Crystal; Case; Method; Workfunction [eV]
ReSSe; isolated sheet; LDA; 4.49
HfSTe; isolated sheet; WC; 4.75